Computed values

DFT (r2SCAN) predicts that SnBa2O2Se2 (I4/mmm) (temp. 300 K) has a lattice thermal conductivity along the a axis of 5.4 W m⁻¹ K⁻¹, a κL,b of 5.4 W m⁻¹ K⁻¹ and a phonon thermal conductivity parallel to c of 1.5 W m⁻¹ K⁻¹.

DFT (r2SCAN) gives fergusonite TaGdO4 (C2/c) (temp. 300 K) a phononic part of the thermal conductivity of 5.5 W m⁻¹ K⁻¹, an isotopically pure lattice thermal conductivity of 5.5 W m⁻¹ K⁻¹, a phonon thermal conductivity for a grain size of 100 nm of 3.9 W m⁻¹ K⁻¹, a thermal diffusivity due to phonons of 2.2 mm²/s, a volumetric specific heat at constant volume of 2.52 MJ/(m³ K) and a mode-heat-capacity-weighted average anharmonic linewidth as a percentage of frequency of 2.2.

r2SCAN+rVV10 predicts that MnZnBaSe3 (Cmcm) (temp. 300 K) has a phononic part of the thermal conductivity of 1.2 W m⁻¹ K⁻¹, an isotopically pure lattice thermal conductivity of 1.2 W m⁻¹ K⁻¹, a phonon thermal conductivity for a grain size of 100 nm of 1.0 W m⁻¹ K⁻¹, a thermal diffusivity due to phonons of 0.72 mm²/s, a volumetric specific heat at constant volume of 1.63 MJ/(m³ K) and a mode-heat-capacity-weighted average anharmonic linewidth as a percentage of frequency of 4.3.

DFT (r2SCAN) predicts that Ti5Sr4Si4O22 (C2/m) (temp. 300 K) has a lattice thermal conductivity along the a axis of 3.2 W m⁻¹ K⁻¹, a κL,b of 5.8 W m⁻¹ K⁻¹ and a phonon thermal conductivity parallel to c of 3.3 W m⁻¹ K⁻¹.

r2SCAN+U gives Mn5MgO8 (I-4m2) (temp. 600 K) a lattice thermal conductivity along the a axis of 7.9 W m⁻¹ K⁻¹, a κL,b of 7.9 W m⁻¹ K⁻¹ and a phonon thermal conductivity parallel to c of 4.2 W m⁻¹ K⁻¹.

r2SCAN+U predicts that CuFeO5P (Pnma) (temp. 300 K) has a phononic part of the thermal conductivity of 4.8 W m⁻¹ K⁻¹, an isotopically pure lattice thermal conductivity of 4.9 W m⁻¹ K⁻¹, a phonon thermal conductivity for a grain size of 100 nm of 3.4 W m⁻¹ K⁻¹, a thermal diffusivity due to phonons of 1.8 mm²/s, a volumetric specific heat at constant volume of 2.64 MJ/(m³ K) and a mode-heat-capacity-weighted average anharmonic linewidth as a percentage of frequency of 1.9.

DFT (r2SCAN) predicts that SnSc3S6 (R-3) (temp. 600 K) has a phononic part of the thermal conductivity of 1.9 W m⁻¹ K⁻¹, an isotopically pure lattice thermal conductivity of 1.9 W m⁻¹ K⁻¹, a phonon thermal conductivity for a grain size of 100 nm of 1.5 W m⁻¹ K⁻¹, a thermal diffusivity due to phonons of 1.1 mm²/s, a volumetric specific heat at constant volume of 1.81 MJ/(m³ K) and a mode-heat-capacity-weighted average anharmonic linewidth as a percentage of frequency of 3.9.

DFT (r2SCAN) predicts that ZnMgSrF6 (P-31c) (temp. 300 K) has a phononic part of the thermal conductivity of 3.6 W m⁻¹ K⁻¹, an isotopically pure lattice thermal conductivity of 3.6 W m⁻¹ K⁻¹, a phonon thermal conductivity for a grain size of 100 nm of 2.8 W m⁻¹ K⁻¹, a thermal diffusivity due to phonons of 1.4 mm²/s, a volumetric specific heat at constant volume of 2.56 MJ/(m³ K) and a mode-heat-capacity-weighted average anharmonic linewidth as a percentage of frequency of 3.2.